Li4PbO4 (Cmcm) | DFT (r2SCAN) | √⟨u²⟩ per Cartesian component for Li at 298 K: 0.104 Å | √⟨u²⟩ per Cartesian component for Pb at 298 K: 0.080 Å | √⟨u²⟩ per Cartesian component for O at 298 K: 0.089 Å
Mn3Fe3Si2 (R3m) | DFT (r2SCAN) | √⟨u²⟩ per Cartesian component for Mn at 298 K: 0.078 Å | √⟨u²⟩ per Cartesian component for Fe at 298 K: 0.078 Å | √⟨u²⟩ per Cartesian component for Si at 298 K: 0.085 Å
Zn2SiO4-III | DFT (r2SCAN) | √⟨u²⟩ per Cartesian component for Zn at 298 K: 0.086 Å | √⟨u²⟩ per Cartesian component for Si at 298 K: 0.073 Å | √⟨u²⟩ per Cartesian component for O at 298 K: 0.091 Å
Mg3FeO4 (P21/m) | r2SCAN+U | √⟨u²⟩ per Cartesian component for Mg at 298 K: 0.065 Å | √⟨u²⟩ per Cartesian component for Fe at 298 K: 0.068 Å | √⟨u²⟩ per Cartesian component for O at 298 K: 0.067 Å
Cu2ZnF8 (P21/c) | DFT (r2SCAN) | √⟨u²⟩ per Cartesian component for Cu at 298 K: 0.101 Å | √⟨u²⟩ per Cartesian component for Zn at 298 K: 0.104 Å | √⟨u²⟩ per Cartesian component for F at 298 K: 0.135 Å
Mg2GaSbN4 (Pmn21) | DFT (r2SCAN) | √⟨u²⟩ per Cartesian component for Mg at 298 K: 0.072 Å | √⟨u²⟩ per Cartesian component for Ga at 298 K: 0.063 Å | √⟨u²⟩ per Cartesian component for Sb at 298 K: 0.058 Å | √⟨u²⟩ per Cartesian component for N at 298 K: 0.070 Å
CsUO3Cl (P21/m) | DFT (r2SCAN) | √⟨u²⟩ per Cartesian component for Cs at 298 K: 0.151 Å | √⟨u²⟩ per Cartesian component for U at 298 K: 0.101 Å | √⟨u²⟩ per Cartesian component for O at 298 K: 0.142 Å | √⟨u²⟩ per Cartesian component for Cl at 298 K: 0.146 Å
Na2UO4 (Pbam) | DFT (r2SCAN) | √⟨u²⟩ per Cartesian component for Na at 298 K: 0.115 Å | √⟨u²⟩ per Cartesian component for U at 298 K: 0.073 Å | √⟨u²⟩ per Cartesian component for O at 298 K: 0.101 Å
Fe3Al2Si4 (Cmcm) | DFT (r2SCAN) | √⟨u²⟩ per Cartesian component for Fe at 298 K: 0.055 Å | √⟨u²⟩ per Cartesian component for Al at 298 K: 0.069 Å | √⟨u²⟩ per Cartesian component for Si at 298 K: 0.067 Å
CsBiSiS4 (P21/c) | r2SCAN+rVV10 | √⟨u²⟩ per Cartesian component for Cs at 298 K: 0.170 Å | √⟨u²⟩ per Cartesian component for Bi at 298 K: 0.124 Å | √⟨u²⟩ per Cartesian component for Si at 298 K: 0.112 Å | √⟨u²⟩ per Cartesian component for S at 298 K: 0.128 Å
Cu2CoSnS4 (I-42m) | DFT (r2SCAN) | √⟨u²⟩ per Cartesian component for Cu at 298 K: 0.120 Å | √⟨u²⟩ per Cartesian component for Co at 298 K: 0.096 Å | √⟨u²⟩ per Cartesian component for Sn at 298 K: 0.091 Å | √⟨u²⟩ per Cartesian component for S at 298 K: 0.093 Å
CaIr2P2 (P3221) | DFT (r2SCAN) | √⟨u²⟩ per Cartesian component for Ca at 298 K: 0.097 Å | √⟨u²⟩ per Cartesian component for Ir at 298 K: 0.066 Å | √⟨u²⟩ per Cartesian component for P at 298 K: 0.070 Å
Cu(HSeO3)2·2H2O (P21/c) | r2SCAN+rVV10 | √⟨u²⟩ per Cartesian component for Cu at 298 K: 0.111 Å | √⟨u²⟩ per Cartesian component for H at 298 K: 0.179 Å | √⟨u²⟩ per Cartesian component for Se at 298 K: 0.099 Å | √⟨u²⟩ per Cartesian component for O at 298 K: 0.128 Å
YBS3 (P21/c) | DFT (r2SCAN) | √⟨u²⟩ per Cartesian component for Y at 298 K: 0.093 Å | √⟨u²⟩ per Cartesian component for B at 298 K: 0.093 Å | √⟨u²⟩ per Cartesian component for S at 298 K: 0.096 Å
MgBr2 (P-3m1) | r2SCAN+rVV10 | √⟨u²⟩ per Cartesian component for Mg at 298 K: 0.130 Å | √⟨u²⟩ per Cartesian component for Br at 298 K: 0.123 Å
NaLiTe (Pnma) | r2SCAN+rVV10 | √⟨u²⟩ per Cartesian component for Na at 298 K: 0.153 Å | √⟨u²⟩ per Cartesian component for Li at 298 K: 0.146 Å | √⟨u²⟩ per Cartesian component for Te at 298 K: 0.115 Å
AlTi4N3 (P63/mmc) | DFT (r2SCAN) | √⟨u²⟩ per Cartesian component for Al at 298 K: 0.076 Å | √⟨u²⟩ per Cartesian component for Ti at 298 K: 0.053 Å | √⟨u²⟩ per Cartesian component for N at 298 K: 0.057 Å
CaMn2Sb2 (P-3m1) | r2SCAN+rVV10 | √⟨u²⟩ per Cartesian component for Ca at 298 K: 0.110 Å | √⟨u²⟩ per Cartesian component for Mn at 298 K: 0.108 Å | √⟨u²⟩ per Cartesian component for Sb at 298 K: 0.098 Å
Ag3Mn3TiS8 (R-3m) | DFT (r2SCAN) | √⟨u²⟩ per Cartesian component for Ag at 298 K: 0.151 Å | √⟨u²⟩ per Cartesian component for Mn at 298 K: 0.106 Å | √⟨u²⟩ per Cartesian component for Ti at 298 K: 0.175 Å | √⟨u²⟩ per Cartesian component for S at 298 K: 0.121 Å
Chevrel-phase YMo6S8 | DFT (r2SCAN) | √⟨u²⟩ per Cartesian component for Y at 298 K: 0.236 Å | √⟨u²⟩ per Cartesian component for Mo at 298 K: 0.063 Å | √⟨u²⟩ per Cartesian component for S at 298 K: 0.079 Å
BaSr3S4 (Cmmm) | r2SCAN+rVV10 | √⟨u²⟩ per Cartesian component for Ba at 298 K: 0.091 Å | √⟨u²⟩ per Cartesian component for Sr at 298 K: 0.093 Å | √⟨u²⟩ per Cartesian component for S at 298 K: 0.096 Å
YMgAl (P-62m) | DFT (r2SCAN) | √⟨u²⟩ per Cartesian component for Y at 298 K: 0.088 Å | √⟨u²⟩ per Cartesian component for Mg at 298 K: 0.097 Å | √⟨u²⟩ per Cartesian component for Al at 298 K: 0.092 Å
BaAgSF (P4/nmm) | DFT (r2SCAN) | √⟨u²⟩ per Cartesian component for Ag at 298 K: 0.150 Å | √⟨u²⟩ per Cartesian component for Ba at 298 K: 0.096 Å | √⟨u²⟩ per Cartesian component for S at 298 K: 0.106 Å | √⟨u²⟩ per Cartesian component for F at 298 K: 0.111 Å
MgTiIrGa (F-43m) | DFT (r2SCAN) | √⟨u²⟩ per Cartesian component for Mg at 298 K: 0.088 Å | √⟨u²⟩ per Cartesian component for Ti at 298 K: 0.068 Å | √⟨u²⟩ per Cartesian component for Ir at 298 K: 0.067 Å | √⟨u²⟩ per Cartesian component for Ga at 298 K: 0.077 Å